First-principles data

HfNiSi [F-43m], (110) surface, 8.1 Å film | RPBE | electron affinity (EA) 3.7 eV
yttrium tetraboride (YB4) [P4/mbm, tetragonal], (100) slab, 14.0 Å film | LDA | mean nearest-neighbour distance 1.857 angstrom | vertical distance between the film's topmost and bottommost nuclei 13.01 angstrom | separation of the closest pair of atoms 1.607 angstrom
cubic Laves phase Ni2Hf | PBE | heat of formation -0.5 eV per atom
(100) Y4SeSTe4 surface [Imm2, orthorhombic], 6.7 Å film | LDA | mean nearest-neighbour distance 2.775 angstrom | vertical distance between the film's topmost and bottommost nuclei 4.657 angstrom | separation of the closest pair of atoms 2.439 angstrom